Simulation summary

Task: estimate the r2SCAN+D4 result for CuInO₃(11-20) in No. 160 (d_slab = 10.2 Å) (remark: doubtful: the cells may differ in a second way, such as a distortion that only some of them made, so their differences needn't come from the stated change).
Answer: γ_surf 0.95 J/m2

Q: What does r2SCAN meta-GGA give for a (110) film of VRu (about 13 Å thick, with Cu for the outermost Ru)?
A: The spin polarization ratio near the Fermi energy is 58.98 % and the largest atomic spin magnetic moment is 2.068 μ_B.

Task: estimate the HISS result for the point defect Hf(Ti) in ZrTi₆Sb₆ in No. 191 (1 out of 12).
Answer: density of electronic states g(E) within roughly 0.4 eV on either side of the Fermi level 0.303 states/eV per atom

Task: estimate the MACE-MPA-0 (machine-learned potential) result for Co2AgCu in I4/mmm.
Answer: lowest q = 0 optical phonon frequency ν_opt (minus sign if imaginary) 87.07 cm^-1

Task: estimate the HSE12s result for the (0001) surface of Mg6Ir2Ag in P-3m1 (8.5 Å film).
Answer: workfunction 3.24 eV

Q: What does r2SCAN meta-GGA give for the neutral point defect V(Pd) in PdNi₂Ge₂Si in No. 99 (periodic cell with 24 atoms)?
A: The density of electronic states g(E) within roughly 0.4 eV on either side of the Fermi level is 0.456 states/eV per atom.

Q: What does HSE06 hybrid DFT give for YGe(001) in No. 141 (d_slab = 21.3 Å)?
A: The calculated energy gap is 0.00 eV.
Measurements on bulk YGe (Cmcm) find a band gap of 0 eV (metallic, no gap).

Task: estimate the HSE03 result for Hf₃Pt₂PdZnIn₂ in No. 38.
Answer: density of electronic states g(E) within roughly 0.2 eV on either side of the Fermi level 0.232 states/eV per atom

Q: What does r2SCAN meta-GGA give for AgBO₂(001) in No. 15 (d_slab = 3.8 Å)?
A: The γ_surf is 0.56 J/m2.

Q: What does r2SCAN meta-GGA give for Mn4FeNi5 in C2/m?
A: The lowest q = 0 optical phonon frequency ν_opt (minus sign if imaginary) is 115.9 cm^-1.

Q: What does DFT (PBEsol) give for the neutral point defect V(Sr) (10-fold site) in SrRuO₃ in No. 20 (periodic cell with 40 atoms)?
A: The density of electronic states g(E) within roughly 0.4 eV on either side of the Fermi level is 0.592 states/eV per atom.

Task: estimate the MS0 result for HfTa2WC4 in R3m.
Answer: density of electronic states g(E) within roughly 0.4 eV on either side of the Fermi level 0.292 states/eV per atom

Task: estimate the r2SCAN meta-GGA result for the point defect P(Se) (site 1 of 3) in Zn₇S₄Se₃ in No. 160 (1 out of 9).
Answer: substitution energy 2.00 eV

Q: What does r2SCAN meta-GGA give for the neutral point defect Xeᵢ in MgCdSeTe in No. 9 (32-atom cell, chemical potentials of the pure elements)?
A: The E_f is 3.39 eV.

Q: What does DFT (PBEsol) give for Ba₂GaSn₆(110) in No. 225 (d_slab = 14.4 Å)?
A: The workfunction is 3.35 eV.

Task: estimate the r2SCAN meta-GGA result for Sc₄CS₃ in No. 139.
Answer: density of electronic states g(E) within roughly 0.4 eV on either side of the Fermi level 0.340 states/eV per atom, modulus of rigidity (Hill average) 80.79 GPa, polycrystalline Young's modulus (Hill) 195.0 GPa, elastic constant C11 270.1 GPa, elastic constant C12 38.48 GPa and elastic constant C13 40.87 GPa

Q: What does N12 give for VCu in No. 51?
A: The density of electronic states g(E) within roughly 0.4 eV on either side of the Fermi level is 0.926 states/eV per atom.

Task: estimate the r2SCAN meta-GGA result for the neutral point defect V(As) in Sc₃As₂Te in No. 139 (30-atom cell, chemical potentials of the pure elements).
Answer: E_f 3.84 eV

Task: estimate the vdW-DF3-opt1 result for BaSc₂As₂(100) in No. 139 (d_slab = 4.4 Å).
Answer: workfunction 3.38 eV

Q: What does HSE06 hybrid DFT give for ZrRhAs(010) in No. 62 (d_slab = 7.8 Å)?
A: The density of electronic states g(E) within roughly 0.2 eV on either side of the Fermi level is 0.402 states/eV per atom.

Task: estimate the PET-OMat-S (machine-learned potential) result for Sr₂Zn₃InGe₄ in No. 115.
Answer: modulus of rigidity (Hill average) 19.82 GPa, polycrystalline Young's modulus (Hill) 52.51 GPa, elastic constant C11 63.96 GPa, elastic constant C12 46.62 GPa, elastic constant C13 35.74 GPa and elastic constant C33 86.49 GPa

Task: estimate the PET-OMat-S (machine-learned potential) result for B19 MoRh(100) in No. 51 (d_slab = 11.0 Å).
Answer: γ_surf 2.22 J/m2

Q: What does r2SCAN+rVV10 give for Ti6ZnBi in Pm-3?
A: The density of electronic states g(E) within roughly 0.4 eV on either side of the Fermi level is 1.292 states/eV per atom.

Task: estimate the DFT (PBEsol) result for the point defect Ta(Hf) in HfIrRhSn in No. 119 (1 out of 8).
Answer: density of electronic states g(E) within roughly 0.4 eV on either side of the Fermi level 0.490 states/eV per atom